{"compound": "InGaZnO4 (amorphous, quench rate = 3 K/ps)", "system": "O atom (bonded to 2 In and 1 Zn; 2.95 Å from the defect) at an O vacancy holding two H (charge 0; as two H on metals; the missing O was bonded to 1 In, 1 Ga and 2 Zn; nearest metals Ga at 1.9 Å, Zn at 2.2 Å, In at 2.4 Å, Zn at 2.5 Å and Ga at 3.5 Å)", "method": "r²SCAN", "remark": "such values missed their lab check; a learned potential made the glass", "¹⁷O quadrupole coupling constant (C_Q) [MHz]": 5.62, "ηQ": 0.51}